Computed values

When a 2D sheet of ordered Ge₀.₅Si₀.₅P (space group Cm) (1 layer) is calculated with DFT (LDA), the valence band maximum below the vacuum level is 5.8 eV.